Computed values

Within r²SCAN, Ag3ScF2Cl4 in I4/mmm, no. 139 (lattice fixed to that of Na3ScF2Cl4) is found to have a nearest-neighbor distance averaged over all atoms of 2.354 Å and an average distance from the Ag site to its first coordination shell of 2.545 Å.